Formula  Case  Method  Remark  Result
H/Si(110) (1 ML, one H on each top Si)  surface Si atom (bonded to 3 Si, and to O and Ru of the adsorbate; 2.0 Å below the adsorbate-free surface's top heavy atom) beside reacted RuO4 (split into HO3Ru (with H from the slab, on Si) and O (on Si)), coverage 0.80 × 10¹⁴ cm⁻²  PBEsol ΔSCF on r²SCAN+rVV10 geometries  its lab check passed, but had no case like this; other products may be lower  Si 2p3/2 binding energy (referenced to the vacuum level of the adsorbate-free surface, calibrated to one measured line) 104.61 eV; binding energy offset of the silicon 2p3/2 photoemission peak from the substrate's own peak 0.58 eV
hydroxylated (-111) face of monoclinic-phase HfO2 bearing 2.3 terminal and 2.3 bridging OH groups per square nanometer  Si atom (bonded to O and 3 C) of intact adsorbed SiMe3(OH), coverage 0.76 × 10¹⁴ cm⁻²  PBEsol ΔSCF on r²SCAN+rVV10 geometries  its lab check passed, but had no case like this  Si 2p3/2 binding energy (referenced to the vacuum level of the adsorbate-free surface, calibrated to one measured line) 106.13 eV
(2×1)-reconstructed Si0.5Ge0.5(100) with each dimer atom capped by a single Cl  surface Si atom (bonded to Cl and 2 Ge, and to F of the adsorbate; 1.2 Å below the adsorbate-free surface's top heavy atom) beside reacted F2 (split into 2 × F (on Si)), coverage 0.82 × 10¹⁴ cm⁻²  r²SCAN ΔSCF on r²SCAN+rVV10 geometries  one random arrangement of the alloy; other products may be lower  Si 2p3/2 binding energy (referenced to the vacuum level of the adsorbate-free surface, calibrated to one measured line) 107.10 eV; binding energy offset of the silicon 2p3/2 photoemission peak from the substrate's own peak 1.79 eV; ΔBE_initial(Si 2p3/2) vs. substrate peak 1.23 eV; screening component of the substrate-referenced silicon 2p3/2 binding-energy shift 0.56 eV
α-cristobalite SiO2(101) with 4.9 single silanols per nm²  Si atom (in C3H9O4Si; bonded to 2 O and C, and to O of the surface) of the adsorbed product of the step O-SiMe2(OMe)* + O3 → O-SiMe(OMe)(OOOMe)* (earlier: SiMe2(OMe)2 binds at O-H and loses OMe as MeOH), coverage 0.61 per nm²  HSE06 ΔSCF on r²SCAN+rVV10 geometries  its lab check passed, but had no case like this; the product may have lower forms  Si 2p3/2 binding energy (referenced to the vacuum level of the adsorbate-free surface, calibrated to one measured line) 108.20 eV; binding energy offset of the silicon 2p3/2 photoemission peak from the substrate's own peak -0.49 eV
clean β-Si3N4(0001) slab  surface Si atom (bonded to 4 N; 0.2 Å below the adsorbate-free surface's top heavy atom) beside reacted SF6 (split into F2S (on N) and 4 × F (on Si)), coverage 0.67 × 10¹⁴ cm⁻²  PBEsol ΔSCF on r²SCAN+rVV10 geometries  its lab check passed, but had no case like this; the surface is metastable, as it has a lower form; other products may be lower  Si 2p3/2 binding energy (referenced to the vacuum level of the adsorbate-free surface, calibrated to one measured line) 106.94 eV; binding energy offset of the silicon 2p3/2 photoemission peak from the substrate's own peak 0.22 eV
unterminated 4H-SiC(11-20) surface  Si atom (bonded to 3 C and N) of intact adsorbed SiMe3(NMe2), coverage 0.93 × 10¹⁴ cm⁻²  HSE06 ΔSCF on r²SCAN+rVV10 geometries  its lab check passed, but had no case like this; at best metastable, as a reacted form is lower  Si 2p3/2 binding energy (referenced to the vacuum level of the adsorbate-free surface, calibrated to one measured line) 106.81 eV; binding energy offset of the silicon 2p3/2 photoemission peak from the substrate's own peak 1.24 eV